{"formula": "D0a TiCu3", "case": "-1.5% uniaxial deformation along [100]", "xc": "EAM (force field)", "energy relative to the unstrained structure [meV/atom]": 1.724, "longitudinal stress in uniaxial tension (+) or compression (−) [GPa]": -2.807}